Calculations on NbIr (space group Pnma) with vdW-DF yield a density of states within about 0.4 eV of the Fermi level of 0.725 states/eV per atom.
With r²SCAN, we obtain for Pd₃LiSr₃ (space group Cmcm, #63) a density of states within about 0.4 eV of the Fermi level of 0.404 states/eV per atom, a shear modulus (Hill average) of 19.27 GPa, a Young's modulus (Hill average) of 50.41 GPa, a Poisson's ratio (Hill average) of 0.308, a longitudinal speed of sound in a polycrystal of 3.551 km/s and a transverse speed of sound in a polycrystal of 1.870 km/s.
Calculations on Au6InSn3 (space group Cmc21) with PBEsol yield a density of states within about 0.4 eV of the Fermi level of 0.370 states/eV per atom.
With rVV10, we obtain for a neutral Mn vacancy in GaMn₂W (space group Fm3̄m, #225) (32-atom cell) a density of states within about 0.4 eV of the Fermi level of 0.842 states/eV per atom, a spin polarisation near the Fermi level of -51.08 %, a net spin moment of the cell of 8.18 μB and a largest spin moment on one atom of 1.510 μB.
With PBEsol, we obtain for a Sb atom occupying a Si lattice site (site 1 of 3) in Co₆TiSi₆ (space group P3̄1m, #162) (1 in 18) a density of states within about 0.4 eV of the Fermi level of 0.680 states/eV per atom, a spin polarisation near the Fermi level of -0.44 % and a largest spin moment on one atom of 0.081 μB.
Calculations on Ca4CuGa (space group I422) with HSEsol yield a density of states within about 0.4 eV of the Fermi level of 0.695 states/eV per atom.
With r²SCAN, we obtain for a neutral W vacancy (site 1 of 2) in W₂TiCr₂N₅ (space group P3m1, #156) (40-atom cell) a density of states within about 0.4 eV of the Fermi level of 0.466 states/eV per atom, a spin polarisation near the Fermi level of 35.69 %, a net spin moment of the cell of 11.69 μB and a largest spin moment on one atom of 2.238 μB.
Calculations on L21 GaCu₂Sc with r²SCAN yield a density of states within about 0.4 eV of the Fermi level of 0.329 states/eV per atom.
With LDA, we obtain for a neutral Au vacancy (next to 1 Au, 1 In and 6 Sn) in Sn₃InCuAu (space group P3m1, #156) (36-atom cell) a density of states within about 0.4 eV of the Fermi level of 0.420 states/eV per atom.
Calculations on AuRh₂Mg₈ (space group P1̄, #2) with HSE06 yield a density of states within about 0.4 eV of the Fermi level of 0.289 states/eV per atom.
Calculations on a neutral Ba interstitial in Ba2Ga3Al (space group Fmmm) (24-atom cell) with HSE06 yield a density of states within about 0.4 eV of the Fermi level of 0.404 states/eV per atom.
With PBEsol, we obtain for Pb substituting for In in CaLa2InO (space group P2/m) (1 in 6) a density of states within about 0.4 eV of the Fermi level of 0.597 states/eV per atom.
Calculations on a neutral W-on-Mo antisite defect (site 2 of 2) in Mo₂WTaN₄ (space group C2, #5) (24-atom cell) with r²SCAN+SOC yield a density of states within about 0.4 eV of the Fermi level of 0.493 states/eV per atom.
Calculations on TaCa₅N₄F₂ (space group Amm2, #38) with r²SCAN (remark: doubtful: a missing or small moment may come from starting with too little spin, or none) yield a density of states within about 0.4 eV of the Fermi level of 0.197 states/eV per atom.
Calculations on Fe substituting for Pd in TiPd2 (space group I4/mmm) (1 in 18) with PBEsol yield a density of states within about 0.4 eV of the Fermi level of 0.731 states/eV per atom, a spin polarisation near the Fermi level of -10.91 %, a net spin moment of the cell of 2.277 μB and a largest spin moment on one atom of 2.339 μB.
With r²SCAN, we obtain for a Co atom occupying a Pd lattice site (14-fold site) in Pd₅YMgP₂ (space group P4/mmm, #123) (1 in 20) (remark: doubtful) a density of states within about 0.4 eV of the Fermi level of 0.291 states/eV per atom, a net spin moment of the cell of 1.759 μB and a largest spin moment on one atom of 1.998 μB.
Calculations on a neutral Pd vacancy in LaPdGa5 (space group P4/mmm) (28-atom cell) with r²SCAN yield a density of states within about 0.4 eV of the Fermi level of 0.408 states/eV per atom.
Calculations on a Cl atom occupying a S lattice site (4-fold site) in Sc₃S₄ (space group P1̄, #2) (1 in 16) with PBEsol yield a density of states within about 0.4 eV of the Fermi level of 0.327 states/eV per atom.
With optPBE-vdW, we obtain for AuAl (space group I4/mcm) a density of states within about 0.4 eV of the Fermi level of 0.273 states/eV per atom.
With r²SCAN+SOC, we obtain for SrMgAuAg (space group R3m) a density of states within about 0.4 eV of the Fermi level of 0.416 states/eV per atom.
Calculations on a neutral Zr vacancy (site 1 of 2) in Zr₂Hf₃CN₄ (space group R3m, #160) (30-atom cell) with optB88-vdW yield a density of states within about 0.4 eV of the Fermi level of 0.241 states/eV per atom.
With r²SCAN, we obtain for Ga₃Co₄Mn (space group R3̄m, #166) a density of states within about 0.4 eV of the Fermi level of 0.585 states/eV per atom and a largest spin moment on one atom of 3.151 μB.
Calculations on Nb substituting for Zr (site 1 of 2) in HfZr2TiN4 (space group P4mm) (1 in 8) with mBEEF yield a density of states within about 0.4 eV of the Fermi level of 0.360 states/eV per atom.
With LDA, we obtain for ordered Ba₀.₅Ca₀.₅Mg₂Au₃ (space group I4/mmm, #139) a density of states within about 0.4 eV of the Fermi level of 0.409 states/eV per atom.
With OFR2, we obtain for a neutral Pt vacancy (next to 8 Pd and 4 Pt) in AuPd₄Pt₃ (space group C2/m, #12) (32-atom cell) a density of states within about 0.4 eV of the Fermi level of 1.485 states/eV per atom.
Calculations on a neutral N vacancy (next to 3 Nb and 2 Ta) in ordered Ta₀.₅Nb₀.₅N (space group P321, #150) (36-atom cell) with HSE06 yield a density of states within about 0.4 eV of the Fermi level of 0.159 states/eV per atom.
With r²SCAN, we obtain for Cu₂₂Zn₂Zr₃Mg₉ (space group Cm, #8) (close pair) a density of states within about 0.4 eV of the Fermi level of 0.389 states/eV per atom and an interaction energy of the pair (negative for attraction) of 0.101 eV.
With rVV10, we obtain for a neutral interstitial N atom in MoTa₃S₇Se (space group R3m, #160) (36-atom cell) a density of states within about 0.4 eV of the Fermi level of 0.394 states/eV per atom.
With HISS, we obtain for Cu10Hg4AlGa (space group Cmmm) a density of states within about 0.4 eV of the Fermi level of 0.191 states/eV per atom.
Calculations on a neutral Ni vacancy (next to 3 Ir and 9 Ni) in Ni₅Ir (space group P6̄2m, #189) (36-atom cell) with r²SCAN yield a density of states within about 0.4 eV of the Fermi level of 1.141 states/eV per atom, a spin polarisation near the Fermi level of -68.54 %, a net spin moment of the cell of 28.64 μB and a largest spin moment on one atom of 0.961 μB.
Calculations on Al₃Pt₁₂Ta (space group P4/mmm, #123) with TM yield a density of states within about 0.4 eV of the Fermi level of 0.446 states/eV per atom.
With PBEsol, we obtain for SrMg11Ni (space group C2/m) a density of states within about 0.4 eV of the Fermi level of 0.548 states/eV per atom.